Crystal  Case  Theory  Remark  Result
Ge(111):H with one H on every atop site  band of the bend of GeH bonded to three Ge (8 modes per cell) at the reacting site after the step Ge-H* + MoO2Cl2 → Ge-MoO2Cl* + HCl, A_cell = 1.2 nm²  rev-vdW-DF2  the product may have lower forms  intensity-weighted average harmonic wavenumber 537 1/cm
amorphous SiO2 slab bearing 4.1 OH per square nanometer of surface  band of the C-C stretch of CH3 bonded to C (mixed with the N-C stretch of CH2 bonded to C and N; the lower in wavenumber of 2 such; one mode per cell) at the reacting site before the step O-H* + (O)2Hf(NEtMe)2* → (O)3Hf(NEtMe)* + HNEtMe (earlier: Hf(NEtMe)4 binds at O-H and loses NEtMe as HNEtMe, then the grafted group loses NEtMe as HNEtMe to another O-H), A_cell = 1.5 nm²  r2SCAN+rVV10  such values missed their lab check in r2SCAN+rVV10; one small patch, and a learned potential made the glass  harmonic frequency 899 1/cm; harmonic wavenumber with deuterium substituted for hydrogen 742 1/cm